First-principles data

With PBE, we obtain for Hf₅N₅O₂ (space group C2/m) (biaxially strained by -0.8% in the (001) plane) a mean density of states in a window of roughly ±0.4 eV centred on EF of 0.106 states/eV per atom, an energy difference ΔE with respect to the unstrained lattice of 2.597 meV atom⁻¹ and an average in-plane stress (tensile positive) of -4.331 GPa.
Calculations on HfCo₆Ge₆ (space group P6/mmm) with PBEsol yield a mean density of states in a window of roughly ±0.4 eV centred on EF of 0.704 states/eV per atom.
With SCAN, we obtain for ordered W₀.₂₅Mo₀.₇₅C (space group P6₃/mmc) a mean density of states in a window of roughly ±0.4 eV centred on EF of 0.324 states/eV per atom.
Calculations on Ta₂Nb₂TiWN₆ (space group P6̄) with LDA yield a mean density of states in a window of roughly ±0.4 eV centred on EF of 0.147 states/eV per atom.